Calculated properties

Zn3Y2Ba (space group P4/mmm, no. 123) by r²SCAN => CIE L* 77, CIELAB a* -1, b* (CIELAB color) 2, chroma C* 2
AlGa2Pd4Y (space group R-3m, no. 166) by r²SCAN => CIE L* 83, CIELAB a* 4, b* (CIELAB color) 20, chroma C* 21
Pt4Pd3Sb (space group I4/mmm, no. 139) by r²SCAN => CIE L* 84, CIELAB a* 2, b* (CIELAB color) 2, chroma C* 3
Ru3CrSc2 (space group P63/mmc, no. 194) by r²SCAN => CIE L* 83, CIELAB a* 2, b* (CIELAB color) 2, chroma C* 3